Simulation summary

Task: estimate the HSE06 on r²SCAN geometries result for an O atom (bonded to 1 Ga and 2 Zn; to 1 In, 1 Ga and 2 Zn without the defect; 3.53 Å from the defect) at interstitial H (charge -1; as H on metal; nearest metals In at 1.8 Å, In at 2.0 Å, Ga at 2.7 Å, Zn at 2.7 Å and Zn at 3.0 Å) in amorphous-phase InGaZnO₄ (remark: such values missed their lab check; a learned potential made the glass; usually not the lowest form at this charge; includes a lasting rearrangement of the glass; the sign means little, as η is near 1).
Answer: quadrupole coupling C_Q of ¹⁷O 3.60 MHz

Task: estimate the r²SCAN result for an O atom (bonded to 1 In and 3 Zn; 2.66 Å from the defect) at an O vacancy holding two H (charge 0; as two H on metals; the missing O was bonded to 2 In and 2 Zn; nearest metals Zn at 1.9 Å, In at 2.1 Å, In at 2.2 Å, Zn at 3.0 Å and Zn at 3.3 Å) in amorphous indium zinc oxide with an atomic In:Zn ratio of 1:2 (remark: such values missed their lab check; a learned potential made the glass).
Answer: quadrupole coupling C_Q of ¹⁷O 1.45 MHz and field-gradient asymmetry η 0.77

Task: estimate the LAK on r²SCAN geometries result for an O atom (of a hydroxyl; neighbours Zn at 1.97 Å (which has 4 O), In at 2.20 Å (6 O); H at 0.988 Å; 0.99 Å from the defect) at interstitial H (charge +1; as a hydroxyl; nearest metals Zn at 2.4 Å, In at 2.6 Å, Ga at 2.7 Å, In at 3.1 Å and In at 3.1 Å) in amorphous In-Ga-Zn-O (In:Ga:Zn = 3:1:1) (remark: such values missed their lab check; a learned potential made the glass).
Answer: quadrupole coupling C_Q of ¹⁷O -5.11 MHz and field-gradient asymmetry η 0.54

Task: estimate the HSE06 on r²SCAN geometries result for an O atom (bonded to 3 In and 1 Zn; to 2 In and 1 Zn without the defect; 3.18 Å from the defect) at an O vacancy holding one H (charge -1; as H on metal; the missing O was bonded to 1 In, 1 Ga and 2 Zn; nearest metals Zn at 1.9 Å, Zn at 1.9 Å, In at 2.5 Å, Ga at 2.9 Å and In at 3.4 Å) in amorphous In-Ga-Zn oxide (In:Ga:Zn = 1:1:2) (remark: such values missed their lab check; a learned potential made the glass; it may ionize in a larger cell; metals trap two of the electrons, and in HSE06 such forms are almost never as stable as charge +1; includes a lasting rearrangement of the glass).
Answer: quadrupole coupling C_Q of ¹⁷O 1.44 MHz

Q: What does r²SCAN give for an O atom (bonded to 1 In, 1 Ga and 2 Zn; 2.87 Å from the defect) at interstitial H (charge +1; as a hydroxyl; nearest metals Zn at 2.4 Å, Zn at 2.5 Å, In at 2.6 Å, Zn at 2.7 Å and Zn at 3.0 Å) in amorphous In-Ga-Zn-O (In:Ga:Zn = 1:3:2) (remark: such values missed their lab check; a learned potential made the glass)?
A: The quadrupole coupling C_Q of ¹⁷O is 2.60 MHz and the field-gradient asymmetry η is 0.89.

Q: What does r²SCAN give for an O atom (bonded to 2 Ga and 1 Zn; 3.02 Å from the defect) at an O vacancy holding one H (charge +1; as H on metal; the missing O was bonded to 1 In, 1 Ga and 2 Zn; nearest metals Zn at 2.0 Å, Zn at 2.0 Å, Ga at 2.2 Å, In at 2.9 Å and Zn at 3.1 Å) in amorphous In-Ga-Zn-O (In:Ga:Zn = 2:1:2) (remark: such values missed their lab check; a learned potential made the glass; includes a lasting rearrangement of the glass)?
A: The quadrupole coupling C_Q of ¹⁷O is 5.81 MHz and the field-gradient asymmetry η is 0.34.

Q: What does LAK on r²SCAN geometries give for an O atom (bonded to 3 In and 1 Ga at 1.96 to 2.19 Å) in amorphous In-Ga-Zn-O (In:Ga:Zn = 2:1:1) (quenched sample no. 2, free of defects) (remark: such values missed their lab check; a learned potential made the glass; the sign means little, as η is near 1)?
A: The quadrupole coupling C_Q of ¹⁷O is 2.26 MHz.

Task: estimate the LAK on r²SCAN geometries result for an O atom (bonded to 1 In and 2 Ga; 2.57 Å from the defect) at an O vacancy holding two H (charge 0; as two H on metals; the missing O was bonded to 1 In, 2 Ga and 1 Zn; nearest metals Zn at 1.9 Å, Ga at 2.0 Å, In at 2.2 Å, Ga at 3.0 Å and Ga at 3.2 Å) in amorphous In-Ga-Zn-O (In:Ga:Zn = 1:2:1) (remark: such values missed their lab check; a learned potential made the glass; includes a lasting rearrangement of the glass).
Answer: quadrupole coupling C_Q of ¹⁷O 4.64 MHz

Q: What does LAK on r²SCAN geometries give for an O atom (bonded to 4 In; 3.28 Å from the defect) at an O vacancy (charge 0; the missing O was bonded to 1 In and 2 Zn; nearest metals In at 1.7 Å, Zn at 1.7 Å, Zn at 2.6 Å, In at 3.5 Å and In at 3.6 Å) in amorphous indium zinc oxide with an atomic In:Zn ratio of 5:1 (remark: such values missed their lab check; a learned potential made the glass)?
A: The quadrupole coupling C_Q of ¹⁷O is -2.17 MHz.

Q: What does LAK on r²SCAN geometries give for an O atom (bonded to 4 Zn; 3.07 Å from the defect) at an O vacancy holding two H (charge 0; as two H on metals; the missing O was bonded to 1 In and 3 Zn; nearest metals Zn at 2.0 Å, Zn at 2.1 Å, In at 2.4 Å, Zn at 2.6 Å and Zn at 2.6 Å) in amorphous indium zinc oxide with an atomic In:Zn ratio of 1:5 (remark: such values missed their lab check; a learned potential made the glass)?
A: The quadrupole coupling C_Q of ¹⁷O is 3.21 MHz.

Task: estimate the LAK on r²SCAN geometries result for an O atom (bonded to 4 Zn; 3.17 Å from the defect) at an O vacancy (charge +2; the missing O was bonded to 1 In and 3 Zn; nearest metals In at 2.1 Å, Zn at 2.3 Å, Zn at 2.7 Å, Zn at 3.1 Å and Zn at 3.2 Å) in amorphous In-Zn oxide (In:Zn = 1:3) (remark: such values missed their lab check; a learned potential made the glass; the sign means little, as η is near 1).
Answer: quadrupole coupling C_Q of ¹⁷O -2.22 MHz

Q: What does LAK on r²SCAN geometries give for an O atom (bonded to 3 In at 2.00 to 2.11 Å) in amorphous In-Ga-Zn-O (In:Ga:Zn = 4:1:1) (quenched sample no. 2, free of defects) (remark: such values missed their lab check; a learned potential made the glass)?
A: The quadrupole coupling C_Q of ¹⁷O is 4.72 MHz.

Task: estimate the HSE06 on r²SCAN geometries result for an O atom (bonded to 1 In, 1 Ga and 1 Zn at 1.83 to 2.09 Å) in amorphous In-Ga-Zn-O (In:Ga:Zn = 2:2:1) (quenched sample no. 3, free of defects) (remark: such values missed their lab check; a learned potential made the glass).
Answer: quadrupole coupling C_Q of ¹⁷O 5.96 MHz

Task: estimate the LAK on r²SCAN geometries result for an O atom (bonded to 4 In; 3.91 Å from the defect) at interstitial H (charge -1; as a hydroxyl; nearest metals Ga at 2.5 Å, Ga at 2.5 Å, In at 2.5 Å, In at 2.6 Å and In at 2.7 Å) in amorphous In-Ga oxide (In:Ga = 3:1) (remark: such values missed their lab check; a learned potential made the glass; metals trap two of the electrons, and in HSE06 such forms are almost never as stable as charge +1).
Answer: quadrupole coupling C_Q of ¹⁷O -1.65 MHz

Q: What does r²SCAN give for an O atom (bonded to 3 In; 3.26 Å from the defect) at interstitial H (charge -1; as a hydroxyl; nearest metals Ga at 2.4 Å, In at 2.8 Å, In at 3.0 Å, In at 3.1 Å and In at 3.1 Å) in amorphous In-Ga-Zn-O (In:Ga:Zn = 10:1:1) (remark: such values missed their lab check; a learned potential made the glass; metals trap two of the electrons, and in HSE06 such forms are almost never as stable as charge +1; includes a lasting rearrangement of the glass)?
A: The quadrupole coupling C_Q of ¹⁷O is 5.79 MHz and the field-gradient asymmetry η is 0.30.

Q: What does r²SCAN give for an O atom (bonded to 1 In and 3 Zn; 3.48 Å from the defect) at an O vacancy (charge +2; the missing O was bonded to 1 In and 3 Zn; nearest metals Zn at 1.8 Å, Zn at 2.4 Å, Zn at 2.5 Å, Zn at 2.9 Å and In at 3.2 Å) in amorphous In-Ga-Zn-O (In:Ga:Zn = 5:1:6) (remark: such values missed their lab check; a learned potential made the glass)?
A: The quadrupole coupling C_Q of ¹⁷O is -3.19 MHz and the field-gradient asymmetry η is 0.46.

Task: estimate the r²SCAN result for an O atom (bonded to 2 In and 1 Zn; 3.92 Å from the defect) at an O vacancy holding two H (charge +2; as one H on metal and a hydroxyl; the missing O was bonded to 1 In, 1 Ga and 2 Zn; nearest metals Ga at 1.8 Å, Zn at 2.1 Å, In at 2.5 Å, Zn at 2.9 Å and Zn at 3.5 Å) in amorphous In-Ga-Zn-O (In:Ga:Zn = 4:2:3) (remark: such values missed their lab check; a learned potential made the glass).
Answer: quadrupole coupling C_Q of ¹⁷O 5.42 MHz and field-gradient asymmetry η 0.38

Q: What does r²SCAN with semicore states give for an O atom (bonded to 3 In and 1 Zn at 2.13 to 2.22 Å) in amorphous In-Ga-Zn-O (In:Ga:Zn = 2:3:1) (quenched sample no. 1, free of defects) (remark: such values missed their lab check; a learned potential made the glass)?
A: The quadrupole coupling C_Q of ¹⁷O is 2.54 MHz.

Task: estimate the r²SCAN result for an O atom (bonded to 2 In, 1 Ga and 1 Zn; 3.83 Å from the defect) at an O vacancy holding one H (charge +1; as H on metal; the missing O was bonded to 1 In and 2 Zn; nearest metals Zn at 2.0 Å, Zn at 2.2 Å, In at 2.5 Å, Zn at 3.0 Å and In at 3.1 Å) in amorphous In-Ga-Zn oxide (In:Ga:Zn = 2:1:3) (remark: such values missed their lab check; a learned potential made the glass; the sign means little, as η is near 1).
Answer: quadrupole coupling C_Q of ¹⁷O 3.14 MHz and field-gradient asymmetry η 0.94

Task: estimate the LAK on r²SCAN geometries result for an O atom (bonded to 3 In and 1 Ga; 3.37 Å from the defect) at interstitial H (charge +1; as a hydroxyl; nearest metals Ga at 2.5 Å, Ga at 2.6 Å, Ga at 2.6 Å, In at 2.8 Å and In at 2.9 Å) in amorphous indium gallium oxide with an atomic In:Ga ratio of 2:1 (remark: such values missed their lab check; a learned potential made the glass).
Answer: quadrupole coupling C_Q of ¹⁷O 2.42 MHz

Task: estimate the r²SCAN result for an O atom (bonded to 1 In and 2 Ga; 3.74 Å from the defect) (the lower in coupling of 2 such) at interstitial H (charge +1; as a hydroxyl; nearest metals Ga at 2.3 Å, Ga at 2.3 Å, Ga at 2.5 Å, Ga at 2.9 Å and In at 3.2 Å) in amorphous In-Ga oxide (In:Ga = 1:1) (remark: such values missed their lab check; a learned potential made the glass).
Answer: quadrupole coupling C_Q of ¹⁷O 5.31 MHz and field-gradient asymmetry η 0.44

Q: What does r²SCAN give for an O atom (bonded to 4 Zn; 3.06 Å from the defect) at an O vacancy (charge 0; the missing O was bonded to 2 In and 2 Zn; nearest metals Zn at 1.7 Å, Zn at 1.8 Å, In at 2.4 Å, In at 2.7 Å and Zn at 2.7 Å) in amorphous In-Ga-Zn-O (In:Ga:Zn = 5:1:3) (remark: such values missed their lab check; a learned potential made the glass)?
A: The quadrupole coupling C_Q of ¹⁷O is 2.59 MHz and the field-gradient asymmetry η is 0.69.

Task: estimate the HSE06 on r²SCAN geometries result for an O atom (bonded to 4 Zn; 3.66 Å from the defect) at an O vacancy holding one H (charge -1; as H on metal; the missing O was bonded to 4 Zn; nearest metals Zn at 1.4 Å, Zn at 1.6 Å, Zn at 1.8 Å, Zn at 2.2 Å and Zn at 3.6 Å) in amorphous gallium zinc oxide with an atomic Ga:Zn ratio of 1:5 (remark: such values missed their lab check; a learned potential made the glass; metals trap two of the electrons, and in HSE06 such forms are almost never as stable as charge +1).
Answer: quadrupole coupling C_Q of ¹⁷O -3.15 MHz

Task: estimate the HSE06 on r²SCAN geometries result for an O atom (bonded to 4 Zn; 2.77 Å from the defect) at interstitial H (charge +1; as a hydroxyl; nearest metals Ga at 2.3 Å, Zn at 2.3 Å, Ga at 2.4 Å, Ga at 2.6 Å and Zn at 2.8 Å) in amorphous gallium zinc oxide with an atomic Ga:Zn ratio of 1:1 (remark: such values missed their lab check; a learned potential made the glass).
Answer: quadrupole coupling C_Q of ¹⁷O -2.94 MHz